DFT results

r²SCAN run on Ru4TiO8 (space group C2/m) finished: mean distance from the Ru site to its first shell of neighbours = 2.003 Å